DFT results

Q: What does r²SCAN+rVV10 give for TlSe2Cl6 in No. 15?
A: The total spin magnetic moment with spin-orbit coupling is 1.00 μB per formula unit.